a free-standing (101) film of 8 cation layers cut from polar orthorhombic (Pca21) HfO2, polar axis c, at +1.5% biaxial strain, bare
functional: one-shot HSE06 on r2SCAN+rVV10 orbitals and geometries
remark: not checked against measurements; it may have no barrier to the lower form; only metastable; the k-mesh can miss a band edge
depth of the conduction band minimum below the vacuum level of the negative polar face: 3.18 eV
calculated VBM–CBM gap (counting any surface states): 4.32 eV

substrate-free ZrO2 film with a thickness of 6 cation layers, cut parallel to the (011) plane of the polar Pca21 crystal, polar axis: c, cell area: 38 Å², adsorbed H2O: 3 per face, H⁺ moved from positive to negative face: 1
functional: r2SCAN+rVV10
remark: not checked against measurements; some molecules are loosely bound and turn easily; sensitive to the arrangement of H; the k-mesh can miss a band edge
EA (bulk band edge, positive polar face): 1.69 eV
electron affinity from the bulk CBM at the negative polar surface: 2.46 eV

a free-standing (100) film of 8 cation layers cut from tetragonal (P42/nmc) Hf0.5Zr0.5O2, indexed on a 3.6 × 3.6 × 5.2 Å cell, Hf and Zr in alternate planes, with 3 × (O replaced by 2 F) on each face per 37 Å² cell
functional: r2SCAN+rVV10
remark: not checked against measurements; it may have no barrier to the lower form; only metastable; the k-mesh can miss a band edge
electron affinity (EA) based on the bulk conduction band edge, on the side where the vacuum level is lower: 5.09 eV

unsupported 4-cation-layer slab model of the rutile (P42/mnm) GeO2 (110) surface, 2 by 1 cell, each surface having taken up 2 HCl for every 36 Å²
functional: r2SCAN+rVV10
remark: not checked against measurements; sensitive to the arrangement of H; the k-mesh can miss a band edge
depth of the bulk conduction band minimum below the mean vacuum level of the two faces: 5.42 eV

a free-standing (110) film of 10 cation layers cut from rock salt (Fm-3m) AlN, 2×2 cell, with 2 H2O taken up on each face per 46 Å² cell
functional: one-shot HSE06 on r2SCAN+rVV10 orbitals and geometries
remark: not checked against measurements; sensitive to the arrangement of H; the k-mesh can miss a band edge
depth of the bulk conduction band minimum below the mean vacuum level of the two faces: -1.52 eV

freestanding (110)-oriented cubic fluorite CeO2 (Fm-3m) film 8 cation layers thick, 2 HCl adsorbed on each surface per 42 Å² cell
functional: one-shot HSE06 on r2SCAN+rVV10 orbitals and geometries
remark: not checked against measurements; sensitive to the arrangement of H; one-shot gaps come out too wide in this compound; the k-mesh can miss a band edge
E_EA on the high-vacuum-level side of the film: 3.88 eV
electron affinity χ at the face with the lower vacuum level: 3.68 eV
calculated VBM–CBM gap (counting any surface states): 4.25 eV

substrate-free (100) slab of 6 cation planes cut from body-centered tetragonal GaN (space group P42/mnm), orientation referred to a 5.5 Å × 5.5 Å × 3.2 Å cell, 2×1 periodic cell, after adsorption of 4 H2O per 35 Å² on each face
functional: r2SCAN+rVV10
remark: not checked against measurements; sensitive to the arrangement of H; the k-mesh can miss a band edge
depth of the bulk conduction band minimum below the mean vacuum level of the two faces: 2.15 eV

P-3m1 hexagonal La2O3 (10-11) film, free-standing, 6 cation layers, orientation referred to a 3.9 Å × 3.9 Å × 6.1 Å cell, 2×1 periodic cell, after adsorption of 3 HF per 55 Å² on each face
functional: r2SCAN+rVV10
remark: not checked against measurements; sensitive to the arrangement of H; the k-mesh can miss a band edge
depth of the bulk conduction band minimum below the mean vacuum level of the two faces: 2.00 eV